With PBEsol, we obtain for Rb2SCl4Br2 in I4/mmm a harmonic average of the effective mass of holes over crystal directions of 1.467 mₑ.